Simulation summary

| Crystal | Space group | System | observed | Method | Remark | Result |
|---|---|---|---|---|---|---|
| FeMnNi | Pmmm | - | - | r²SCAN | - | density of states within about 0.2 eV of the Fermi level 0.993 states/eV per atom; spin polarisation near the Fermi level -3.51 %; largest spin moment on one atom 2.899 μB |
| AlGaPSb | Pm | - | - | GGA-PBE | - | shear modulus (Hill average) 33.64 GPa; Young's modulus (Hill average) 84.59 GPa; Poisson's ratio (Hill average) 0.257; Vickers hardness (empirical estimate) 5.080 GPa; longitudinal speed of sound in a polycrystal 5.015 km/s; transverse speed of sound in a polycrystal 2.867 km/s |
| PdAuAl4 | R-3m | (11-20) surface, 6.4 Å film | - | PET-OMAD-S (machine-learned potential) | - | surface energy 1.3 J/m² |
| B4N3P | Cm | - | - | PET-MAD-S 1.6 (machine-learned potential) | - | volume 7 Å³ per atom |
| CuAl2O4 | Fd-3m | - | - | PBE+D3(BJ) | - | computed band gap 0.0 eV |
| MoS₂Se₂Ti | P3m1 | Va_S⁰ defect (next to 3 Ti), 24-atom cell | - | LDA | - | density of states within about 0.4 eV of the Fermi level 0.293 states/eV per atom |
| I₃Y | R3̄ | - | - | PBE+D3(BJ) | - | static dielectric constant 8 |
| BaNb₂O₆Sr | Fm3̄m | - | - | SevenNet-l3i5 (machine-learned potential) | - | volume 14 Å³ per atom |
| trigonal Se | P3₂21 | - | band gap = 1.85 eV (300 K) | RPBE | - | computed widest gap near the Fermi level 0.427 eV; computed gap between filled and empty levels 0.427 eV |
| Al₃In₃P₅Sb | Cm | - | - | LDA | - | volume 24 Å³ per atom |
| Cd₅PbS₅Te | Cm | - | - | GGA-PBE | doubtful | hole mass (harmonic mean over directions) 0.915 m_e |
| MoW | Imma | (001) facet, 9.0 Å film | - | r²SCAN | - | work function 4.8 eV |
| KNaNbO₆Ta | F4̄3m | Mo_Nb defect, 1 in 4 | - | GGA-PBEsol | - | lattice constant a 7.916 Å; mean distance from the doped site to its 6 nearest neighbours 1.940 Å; change in volume per atom -0.705 % |
| PtS₄Sn | C2/m | 2D sheet, 1 layer | - | r²SCAN+D3(BJ) | - | electron affinity 4.9 eV |
| HfSi₂Ti | P2₁/m | (010) facet, 7.4 Å film | - | GGA-PBEsol | - | work function 3.8 eV |
| wurtzite AlAs | P6₃mc | (112̄0) facet, 10.1 Å film | AlAs (zincblende, F-43m): electron affinity = 3.51 eV (298 K) | HSE | - | electron affinity 3.7 eV |
| CrB-type CaSi | Cmcm | - | - | WC | - | computed band gap 0.0 eV |
| InSb | Pmmn | (010) surface, 9.1 Å film | InSb (zinc blende, F-43m): work function = 4.77 eV | optB86b-vdW | - | work function 4.6 eV |
| Cd₂SSe | P4/mmm | (110) facet, 11.1 Å film | - | LDA | doubtful | density of states within about 0.2 eV of the Fermi level 0.142 states/eV per atom |
| Ga5P2As2Sb | Imm2 | (100) surface, 6.0 Å film | - | GGA-PBEsol | - | mean distance to the nearest neighbour 2.420 Å; distance between the film's outermost nuclei 4.854 Å; shortest distance between two atoms 2.350 Å |
| N₃Sc₂V | P3̄m1 | (101̄0) facet, 13.3 Å film | - | r²SCAN+D3(BJ) | - | surface energy 3.0 J/m² |
| AlIn₄Sb₅ | R3m | (112̄0) facet, 6.8 Å film | - | PET-OMat-S (machine-learned potential) | - | surface energy 0.4 J/m² |
| HgPb₂Sn | Cm | - | - | GGA-PBEsol | - | volume 27 Å³ per atom |
| Ge₄SeTe₃ | - | Sb_Te defect (site 2 of 2) in a sheet, 16.7% Sb | - | HSEsol | doubtful | work function 4.5 eV |
| MgSe₂Zn | P6₃mc | (101̄0) facet, 7.1 Å film | - | HSE | - | computed smallest direct gap 2.621 eV |
| AlGa₂NP₂ | P3m1 | (112̄0) facet, 5.5 Å film | - | GGA-PBEsol | - | mean distance to the nearest neighbour 2.122 Å; distance between the film's outermost nuclei 4.342 Å; shortest distance between two atoms 1.865 Å |
| Al₄AsP₃ | R3m | - | - | MACE-MPA-0 (machine-learned potential) | - | bulk modulus 94 GPa |
| corundum-type Ti2O3 | R-3c | - | - | r²SCAN | doubtful | density of states within about 0.2 eV of the Fermi level 0.367 states/eV per atom |
| BrSbSe | Pnma | Va_Sb⁰ defect, 24-atom cell | undoped BrSbSe (SbSI type, Pnma): band gap = 1.84 eV | MS2 | - | computed widest gap near the Fermi level 0.507 eV; computed gap between filled and empty levels 0.000 eV |
| HfO₄Sn | Cmmm | W_Sn defect, under +1.6% of biaxial strain in the (100) plane ({110} on the underlying tetragonal axes), 1 in 4 | - | HSE06@PBE | - | computed widest gap near the Fermi level 2.904 eV; computed gap between filled and empty levels 0.590 eV |
| BiSbTeSe2 | - | sheet | - | GGA-PBE | doubtful | electron affinity 4.8 eV |
| WAsBr | Pm | - | - | r²SCAN | - | density of states within about 0.4 eV of the Fermi level 0.392 states/eV per atom |